* InGaZnO4 quenched into the amorphous state at 270 K ps⁻¹, O atom (neighbours Zn at 1.92 Å (which has 4 O), Zn at 2.03 Å (4 O), In at 2.09 Å (6 O), In at 2.28 Å (6 O); 1.77 Å from the defect) at an O vacancy (charge +2; the missing O was bonded to 1 In, 1 Ga and 2 Zn; nearest metals Zn at 1.6 Å, In at 2.3 Å, Zn at 2.3 Å, Ga at 2.7 Å and In at 3.4 Å), 1 eV line broadening, absolute energy scale set by the measured peak of ZnO: LAK with a full core hole on r2SCAN geometries (remark: not checked against measurements; a learned potential made the glass) σ_peak (O K-edge absorption, 1st of 2 peaks) 1.07 Mb, peak absorption cross section at the oxygen K edge (2nd peak out of 2) 0.80 Mb